Computed values

With r2SCAN with HSE06 band edges, we obtain for a Mo dopant on an As site in zircon-type scandium arsenate in I4_1/amd a 300 K emission peak width (FWHM) for capture of a VBM hole by the 0 charge state of 0.82 eV.
Calculations on a Zr interstitial in rubidium zirconium phosphate in R-3c with r2SCAN with HSE06 band edges (remark: further charges may be stable) yield a photoluminescence linewidth at 300 K for recombination of a conduction-band electron with the defect in charge state +4 of 0.71 eV.
With r2SCAN with HSE06 band edges, we obtain for N on O's site in SrCa3O4 in Pm-3m (site 1b at 0.5 0.5 0.5) a photoluminescence linewidth at 300 K for recombination of a conduction-band electron with the defect in charge state 0 of 0.58 eV.
Calculations on an interstitial Ru atom in PZT 50/50 in R3m with r2SCAN with HSE06 band edges (remark: further charges may be stable) yield a 300 K emission peak width (FWHM) for capture of a VBM hole by the +1 charge state of 0.45 eV.
With r2SCAN with HSE06 band edges, we obtain for Ag vacancy in Na3AgO2 in Ibam (remark: further charges may be stable) a photoluminescence linewidth at 300 K for recombination of a conduction-band electron with the defect in charge state 0 of 0.42 eV.
Calculations on F on S's site in orthorhombic GeS2 in Fdd2 (site 16b at 0.09 0.27 0.41) with r2SCAN+rVV10 with HSE06 band edges yield a 300 K emission peak width (FWHM) for capture of a VBM hole by the 0 charge state of 0.54 eV.
Calculations on an As dopant on a Se site in Na3SiSe4 in P2_1/c (reduced coordinates (0.48, 0.15, 0.22), position 4e) with r2SCAN+rVV10 with HSE06 band edges yield a 300 K emission peak width (FWHM) for capture of a VBM hole by the -1 charge state of 0.40 eV.
With r2SCAN with HSE06 band edges, we obtain for a Ca interstitial in calcium cyanamide in R-3m (remark: further charges may be stable) a 300 K emission peak width (FWHM) for capture of a VBM hole by the +1 charge state of 0.57 eV.